1. Li4TeO5 (P-1): HSE06 calculated largest spacing between adjacent energy levels near the Fermi level 5.059 eV, calculated highest occupied to lowest unoccupied eigenvalue gap 5.059 eV
2. Zn3HgSeTe3 (P3m1), bismuth-on-tellurium substitution (next to 1 Hg and 3 Zn), 1 in every 12 substituted: N12 substitutional energy 1.6 eV
3. Al2Ga2Rh3 (0001) (R-3m), slab thickness = 13.5 Å: GAM (remark: doubtful) workfunction 4.4 eV
4. NbGaF6 (P312), Ta substituting for Nb, 1 in 6: HSE06 substitutional energy -0.8 eV
5. MgTe (Pmmn), (010) surface, 7.0 Å film: HSE06+BSE binding energy E_bind of the lowest momentum-direct exciton 1.211 eV, spectral position of the lowest-energy bright exciton 2.293 eV
6. platinum silicide (PtSi), (110) thin film, roughly 8 Å in thickness, outermost Si sites occupied by Al: r2SCAN workfunction 4.4 eV
7. BaCuSi (P-6m2), Mn substituting for Cu, 1 in 12: r2SCAN lattice parameter along the a axis 4.175 Å, c lattice constant 5.034 Å, mean distance between the dopant and its 3 nearest neighbours 2.500 Å, per-atom volume change ΔV/V0 0.866 %
8. Pd4Ba2SbS7 (P1), middle dopant pair: r2SCAN+D3(BJ)-ATM (remark: doubtful: the reference from which the result counts may be unsound) E(pair) − E(isolated defects) -0.616 eV
9. GaNi6Mn (P-6m2): LDA electronic density of states near the Fermi level (within about 0.4 eV) 1.212 states/eV per atom, near-EF spin polarization 2.50 %, maximum atom-resolved spin moment 2.946 Bohr magnetons
10. Rh3Ti4 (R-3), neutral carbon interstitial defect, 28-site supercell: r2SCAN electronic density of states near the Fermi level (within about 0.4 eV) 0.924 states/eV per atom
11. In3Au, (100) thin film, roughly 10 Å in thickness, outermost In sites occupied by Sn: r2SCAN electronic density of states near the Fermi level (within about 0.2 eV) 0.443 states/eV per atom
12. TlBaSb (P6_3mc): r2SCAN direction-averaged hole mass mh (harmonic mean) 0.466 m0